DFT results

V3CoGaN (space group P213) by DFT (r2SCAN) -> E_f -0.72 eV atom⁻¹
CuSeS3 (space group P3m1) by r2SCAN+rVV10 -> E_f 0.00 eV atom⁻¹
CaMgRh2O5 (space group Pmc21) by DFT (r2SCAN) -> E_f -1.91 eV atom⁻¹
Au2SbO3 (space group P-31m) by r2SCAN+rVV10 -> E_f -0.69 eV atom⁻¹